{"formula": "trigonal ordered WS₀.₂₅Se₁.₇₅", "sg": "No. 156", "case": "+3.6% uniaxial deformation along [1-100]", "xc": "PET-MAD-S 1.6+D3(BJ) (machine-learned potential)", "average volume per atom [Å^3/atom]": 21}
{"formula": "rhombohedral CuScHfTiO₆", "sg": "No. 146", "xc": "PBE0", "calculated Eg^dir [eV]": 3.484}
{"formula": "ilmenite-type ZnTiO3", "sg": "R-3", "xc": "rev-vdW-DF2", "direction-averaged hole mass mh (harmonic mean) [m0]": 1.424}
{"formula": "GST-124", "case": "atomically thin sheet, uniaxially strained in-plane by +1%, normal to a shortest lattice vector", "xc": "DFT-LDA", "remark": "doubtful", "E_vac − E_VBM [eV]": 4.7}
{"formula": "orthorhombic IrMoO₄", "sg": "No. 65", "case": "under 5 GPa", "xc": "DFT-LDA", "remark": "not the ground state", "density of states at the Fermi energy [states/eV per atom]": 0.527, "largest atomic spin magnetic moment [μB]": 0.000}
{"formula": "antiperovskite Sc3InN", "sg": "Pm-3m", "xc": "r2SCAN+SOC", "calculated energy gap [eV]": 0.0}
{"formula": "CsCl-type CoSi", "sg": "Pm-3m", "xc": "SevenNet-l3i5 (machine-learned potential)", "average volume per atom [Å^3/atom]": 11}
{"formula": "orthorhombic CoVS₄", "sg": "No. 65", "xc": "DFT-LDA", "average volume per atom [Å^3/atom]": 15}
{"formula": "Na3BrI2", "sg": "P-3m1", "xc": "MACE-MPA-0 (machine-learned potential)", "heat of formation [eV atom⁻¹]": -1.5}
{"formula": "CoCuAl2", "sg": "Cmme", "xc": "EAM (force field)", "remark": "doubtful: it relaxed to a cell whose proportions differ from the given one's by over 8%", "average volume per atom [Å^3/atom]": 14}
{"formula": "tetragonal ordered Ba₀.₅Sr₀.₅TiO₃", "sg": "No. 123", "xc": "r2SCAN+rVV10", "remark": "doubtful", "direction-averaged hole mass mh (harmonic mean) [m0]": 1.135}
{"formula": "orthorhombic ordered Si₀.₅Ge₀.₅", "sg": "No. 51", "case": "-2% biaxial strain parallel to (010)", "xc": "DFT (PBE)", "energy difference ΔE with respect to the unstrained lattice [meV/atom]": 9.807, "mean biaxial stress (tension positive) [GPa]": -3.634}
{"formula": "tetragonal Ca₂Ni₆P₅", "sg": "No. 139", "xc": "PET-OMAD-S (machine-learned potential)", "average volume per atom [Å^3/atom]": 13}
{"formula": "trigonal InGaAlSb₃", "sg": "No. 156", "xc": "DFT (PBE)", "average volume per atom [Å^3/atom]": 32}
{"formula": "monoclinic ordered NiGe₀.₁₂₅Si₀.₈₇₅", "sg": "No. 6", "xc": "DFT (PBEsol)", "remark": "doubtful: it includes the strain energy of another functional's geometry", "heat of formation [eV atom⁻¹]": -0.6}
{"formula": "orthorhombic bismuth antimonate", "sg": "No. 65", "case": "+2.4% [010] uniaxial strain, lateral dimensions fixed", "xc": "DFT (PBE)", "energy difference ΔE with respect to the unstrained lattice [meV/atom]": 4.956, "uniaxial stress (tension positive) [GPa]": 4.597}
{"formula": "monoclinic Ga₂AlAs₂Sb", "sg": "No. 8", "xc": "PET-OMAD-S+D3(BJ) (machine-learned potential)", "compression modulus [GPa]": 64}
{"formula": "orthorhombic Fe₂PdZn", "sg": "No. 25", "xc": "DFT (PBE)", "magnetic moment per atom [μB/atom]": 0.0}
{"formula": "rhombohedral ordered ZnS₀.₈Se₀.₂", "sg": "No. 160", "case": "-2.25% uniaxial deformation along [11-20]", "xc": "PET-OMAD-S (machine-learned potential)", "average volume per atom [Å^3/atom]": 20}
{"formula": "carbon", "case": "atomically thin sheet, uniaxially strained in-plane by -1%, normal to a shortest lattice vector", "xc": "DFT (PBE)", "vacuum work function [eV]": 4.2}
{"formula": "LuNbO4", "sg": "P-4m2", "case": "at 12 GPa", "xc": "DFT (PBEsol)", "remark": "doubtful", "direction-averaged hole mass mh (harmonic mean) [m0]": 1.228}
{"formula": "monoclinic Li₇TaAs₄", "sg": "No. 15", "xc": "DFT (PBEsol)", "remark": "doubtful", "direction-averaged hole mass mh (harmonic mean) [m0]": 0.943}
{"formula": "rock-salt scandium(III) nitride", "sg": "No. 225", "xc": "DFT (PBE)", "Poisson's ratio (Voigt–Reuss–Hill average)": 0.189, "aggregate compressional wave velocity VP [km s⁻¹]": 9.840, "polycrystalline transverse sound velocity [km s⁻¹]": 6.093, "ΘD (elastic) [K]": 887.9, "measured": "Debye temperature 721 K"}
{"formula": "tetragonal Cd₂SnSe₂Te", "sg": "No. 139", "xc": "DFT (r2SCAN)", "density of states within about 0.2 eV of the Fermi energy [states/eV per atom]": 0.182}